Calculated properties

Compound & Space group & System & Theory & Remark & Result \\
\hline
hexagonal La2O3 & P-3m1 & Mn on La's site, net spin 4 μB at charge 0 and 5 μB at charge -1 & DFT-r2SCAN & such values missed their lab check & relaxation energy (charge 0, from the geometry of charge -1) 1.59 eV \\
beta-trisilicon tetranitride & P6₃/m & hydrogen–phosphorus complex (Hᵢ–P_{Si}), spin-polarized, total moment 0 μB at charge state +2 and 1 μB at charge state +1, not the lowest-energy structure but a metastable one at charge state +1 & DFT-HSE06 & one charge is never the lowest (negative U); the pair isn't bound at some charges; from an extrapolated curve; such values missed their lab check & relaxation energy (charge +1, from the geometry of charge +2) 1.07 eV; Huang Rhys factor (charge +1, from the geometry of charge +2) 19 \\